## monoclinic In$_8$Sn$_3$ (100) surface (No. 12), 15.3 Å thick layer
r2SCAN meta-GGA results
remark: doubtful: the cells may differ in a second way, such as a distortion that only some of them made, so their differences needn't come from the stated change
distance between the film's outermost nuclei: 14.16 Å

## YHOSe (P21/m), (010) surface, 9.9 Å film
HSE06 hybrid DFT results
distance between the film's outermost nuclei: 9.442 Å
shortest distance between two atoms: 0.960 Å

## monoclinic FrAsH (010) surface (No. 12), 5.7 Å thick layer
r2SCAN meta-GGA results
distance between the film's outermost nuclei: 4.058 Å
shortest distance between two atoms: 1.551 Å

## tetragonal KBH$_4$ (001) surface, 6.5 Å thick layer
HSE06 hybrid DFT results
distance between the film's outermost nuclei: 4.773 Å
shortest distance between two atoms: 1.224 Å

## trigonal Rb$_3$HCl$_2$ (10$\bar{1}$0) surface (No. 164), 11.7 Å thick layer
HSE06 hybrid DFT results
distance between the film's outermost nuclei: 10.86 Å
shortest distance between two atoms: 2.789 Å

## rhombohedral HNiOCl (010) surface (No. 160), 9.7 Å thick layer
GGA-PBEsol results
distance between the film's outermost nuclei: 8.830 Å
shortest distance between two atoms: 0.979 Å

## tetragonal Ti$_2$CuH$_2$ (100) surface (No. 139), 6.2 Å thick layer
r2SCAN meta-GGA results
distance between the film's outermost nuclei: 5.278 Å
shortest distance between two atoms: 1.834 Å

## hexagonal KHBr$_2$ (11$\bar{2}$0) surface (No. 194), 5.1 Å thick layer
HSE06 hybrid DFT results
distance between the film's outermost nuclei: 3.106 Å
shortest distance between two atoms: 1.694 Å